Computed values

cubic Ti₆PtCd (Pm3̄) by DFT (r2SCAN) → formation energy from the elements -0.32 eV/atom
Na2MgTiS4 (I-4) by DFT (r2SCAN) → formation energy from the elements -1.49 eV/atom